Computed values

[r2SCAN on HSE06 geometries] 4H-SiC [P63mc], Mg on Si's site next to interstitial C, 4H polytype, charge +1, spin 1/2, on the quasi-cubic site of Si, about Cs symmetry, nucleus: C with 4 Si at 1.87 to 1.90 Å, 4.27 Å from the atom with the most spin, mean of 2 alike: Voronoi atomic spin population ρ = 0.016 electrons
[r2SCAN on HSE06 geometries] monoclinic HfO2, Sr–Cu complex (Sr_Hf–Cu_i), charge +2, spin 1/2, about C1 symmetry, nucleus: Hf with 7 O at 2.02 to 2.29 Å, 3.93 Å from the atom with the most spin: Voronoi atomic spin population ρ = 0.005 electrons